orthorhombic Si<sub>12</sub>C<sub>11</sub> in C222 (start: r²SCAN) was studied in G0W0 from r²SCAN, where its least direct gap by G0W0 from r2SCAN equals 2.76 eV and its excess of the least direct gap over the band gap by G0W0 from r2SCAN equals 0.75 eV.
SrNd3Al2O7N in Amm2 was studied in G0W0 from r²SCAN (remark: 4f levels left out), where its least direct gap by G0W0 from r2SCAN equals 3.35 eV and its excess of the least direct gap over the band gap by G0W0 from r2SCAN equals 0.00 eV.
monoclinic AgIrS<sub>2</sub> in P2<sub>1</sub>/m (start: r²SCAN) was studied in G0W0 from r²SCAN, where its least direct gap by G0W0 from r2SCAN equals 1.81 eV and its excess of the least direct gap over the band gap by G0W0 from r2SCAN equals 0.23 eV.
trigonal Zn<sub>2</sub>AuScO<sub>4</sub> in P-3m1 (start: r²SCAN) was studied in G0W0 from r²SCAN, where its least direct gap by G0W0 from r2SCAN equals 3.55 eV and its excess of the least direct gap over the band gap by G0W0 from r2SCAN equals 1.12 eV.